Computed values

| formula | case | functional | remark | result |
|---|---|---|---|---|
| isolated neutral Br–Re atom pair | lowest electronic state found, head-on collision, vs. center-of-mass energy | scalar-relativistic PBE0 | not checked against measurements; lacks spin-orbit coupling, which matters here | distance of closest approach (at 1 eV) 1.864 Å; distance of closest approach (at 3 eV) 1.790 Å; distance of closest approach (at 10 eV) 1.637 Å; distance of closest approach (at 30 eV) 1.430 Å; distance of closest approach (at 100 eV) 1.165 Å |
| an isolated pair of neutral S and Tl atoms | lowest electronic state found, head-on collision, by centre-of-mass energy | scalar-relativistic MP2 | not checked against measurements | distance of closest approach (at 300 eV) 0.849 Å; distance of closest approach (at 1000 eV) 0.610 Å |
| isolated neutral Ti–Sr atom pair | lowest electronic state found, head-on collision, vs. center-of-mass energy | scalar-relativistic Hartree-Fock | not checked against measurements | distance of closest approach (at 3000 eV) 0.3894 Å |
| isolated neutral Rh–I atom pair | lowest electronic state found, head-on collision, vs. center-of-mass energy | scalar-relativistic LDA | not checked against measurements | distance of closest approach (at 1000 eV) 0.716 Å; distance of closest approach (at 3000 eV) 0.517 Å |
| isolated neutral He–Li atom pair | lowest electronic state found, head-on collision, vs. center-of-mass energy | scalar-relativistic r2SCAN | not checked against measurements | distance of closest approach (at 1 eV) 1.302 Å; distance of closest approach (at 3 eV) 1.032 Å; distance of closest approach (at 10 eV) 0.771 Å; distance of closest approach (at 30 eV) 0.541 Å; distance of closest approach (at 100 eV) 0.3026 Å; distance of closest approach (at 300 eV) 0.1512 Å |
| isolated neutral Zn–I atom pair | lowest electronic state found, head-on collision, vs. center-of-mass energy | scalar-relativistic Hartree-Fock | not checked against measurements | distance of closest approach (at 1000 eV) 0.646 Å; distance of closest approach (at 3000 eV) 0.4607 Å |
| an isolated pair of neutral Cs and Ta atoms | lowest electronic state found, head-on collision, by centre-of-mass energy | scalar-relativistic CCSD(T) | not checked against measurements | distance of closest approach (at 300 eV) 1.016 Å |
| isolated neutral Tc–In atom pair | lowest electronic state found, head-on collision, vs. center-of-mass energy | scalar-relativistic CCSD(T) | not checked against measurements | distance of closest approach (at 1000 eV) 0.701 Å; distance of closest approach (at 3000 eV) 0.502 Å |
| an isolated pair of neutral C and La atoms | lowest electronic state found, head-on collision, by centre-of-mass energy | scalar-relativistic CCSD(T) | not checked against measurements | distance of closest approach (at 1 eV) 1.466 Å; distance of closest approach (at 3 eV) 1.413 Å; distance of closest approach (at 10 eV) 1.293 Å; distance of closest approach (at 100 eV) 0.888 Å; distance of closest approach (at 300 eV) 0.654 Å; distance of closest approach (at 1000 eV) 0.4392 Å |
| isolated neutral O–Kr atom pair | lowest electronic state found, head-on collision, vs. center-of-mass energy | scalar-relativistic LDA | not checked against measurements | distance of closest approach (at 1 eV) 1.519 Å; distance of closest approach (at 3 eV) 1.402 Å; distance of closest approach (at 10 eV) 1.232 Å; distance of closest approach (at 30 eV) 1.052 Å; distance of closest approach (at 100 eV) 0.839 Å; distance of closest approach (at 300 eV) 0.631 Å |
| an isolated pair of neutral Ni and Au atoms | lowest electronic state found, head-on collision, by centre-of-mass energy | scalar-relativistic Hartree-Fock | not checked against measurements | distance of closest approach (at 1000 eV) 0.658 Å; distance of closest approach (at 3000 eV) 0.483 Å |
| isolated neutral K–Pb atom pair | lowest electronic state found, head-on collision, vs. center-of-mass energy | scalar-relativistic r2SCAN | not checked against measurements; lacks spin-orbit coupling, which matters here | distance of closest approach (at 1 eV) 2.333 Å; distance of closest approach (at 3 eV) 2.141 Å; distance of closest approach (at 10 eV) 1.812 Å; distance of closest approach (at 30 eV) 1.499 Å; distance of closest approach (at 100 eV) 1.166 Å |